DFT results

When the reaction Ir(C2H4)2(Cp)* → Ir(C2H4)2* + (Cp)* on Ir(111) precovered with 5.6 CO per nm² (1.61 nm² cell) is calculated with optB88-vdW//rev-vdW-DF2 (remark: the same calculation in rev-vdW-DF2 missed its lab check on clean surfaces' barriers; any barrier to entering the layer is left out; DFT didn't follow the whole path), the energy of the transition state relative to the gas-phase reactant is -0.26 eV.
We ran optB88-vdW//rev-vdW-DF2 on the reaction Mo(CH2CHCH2)Cp(CO)2* → Mo(CH2CHCH2)Cp(CO)* + CO* on Mo(321) precovered with 10.8 H per nm² (1.67 nm² cell) (remark: the same calculation in rev-vdW-DF2 missed its lab check on clean surfaces' barriers; the saddle has no imaginary mode on a rigid slab) and found that its energy of the transition state relative to the gas-phase reactant is -2.22 eV and its energy of the transition state less that on the clean surface, both relative to the gas is 2.50 eV.